At the r2SCAN+U+rVV10 level, Br6 Ni1 V1 (space group #148) (remark: the magnetic order is undecided) shows a maximum local magnetic moment of 1.61 μ_B, a saturation magnetic polarisation Js of 0.06 T, an unsigned degree of spin polarisation at EF of 98 % and an energy of the lowest non-ferromagnetic order relative to the ferromagnetic state of -12 meV per magnetic atom.